Simulation summary

We ran PET-OMAD-S (machine-learned potential) on Cu₃Ru₃Ir₂ in P6̄m2 (periodic 1/1 multilayer) and found that its formation energy is 0.2 eV per atom.

When an ultrathin sheet of PbSnSe₂ is calculated with DFT-HSE06 (remark: doubtful: it includes the strain energy of another functional's geometry), the formation energy is -0.3 eV per atom.

When CsScTe₂ in R3̄m is calculated with mBEEF, the computed band gap is 1.4 eV.

We ran DFT-r2SCAN on MgPt₂Si₂ in Cmcm and found that its density of states within about 0.4 eV of the Fermi level is 0.240 states/eV per atom.

When Hf₂CuPd in P4mm (periodic 1/1 multilayer) is calculated with DFT-PBEsol, the formation energy is -0.4 eV per atom.

When Cd4CoCu3 in P4/mmm is calculated with DFT (LDA), the elastic constant C13 is 129.4 GPa, the elastic constant C33 is 136.5 GPa, the elastic constant C44 is 82.89 GPa, the highest zone-centre vibration of the computed cell is 209.4 cm⁻¹, the largest spin moment on one atom is 0.547 μB and the magnetocrystalline anisotropy (positive for an easy axis) is 0.013 meV/atom.

When Sr₂La₂CoRh in Amm2 (periodic 1/1 multilayer) is calculated with BEEF-vdW, the density of states within about 0.4 eV of the Fermi level is 1.072 states/eV per atom.

We ran DFT-PBEsol on SrZrN2 in R-3m (remark: doubtful: the gap is so narrow that the bands may be inverted) and found that its hole mass (harmonic mean over directions) is 0.408 m_e.

We ran PBEsol+DMFT on Fe₃Pt₄Ni in I4/mmm and found that its largest lasting moment of a d shell in the paramagnet is 2.696 μB and its largest instantaneous moment of a d shell is 2.882 μB.

We ran MACE-MPA-0 (machine-learned potential) on Sr₂Sb₂O₄BrCl in P1̄ (periodic 2/2 multilayer) and found that its shear modulus (Hill average) is 18.82 GPa, its Young's modulus (Hill average) is 47.86 GPa, its Poisson's ratio (Hill average) is 0.271, its longitudinal speed of sound in a polycrystal is 3.673 km/s, its transverse speed of sound in a polycrystal is 2.058 km/s and its elastic Debye temperature is 242.1 K.

We ran mBEEF on ordered PdIn₁.₅Ga₀.₅ in Pn3̄m (remark: doubtful) and found that its density of states within about 0.4 eV of the Fermi level is 0.327 states/eV per atom.

We ran PET-MAD-S 1.6 (machine-learned potential) on Al2NbVO8 in Pmma (2 + 2 superlattice) and found that its volume is 12 Å³ per atom.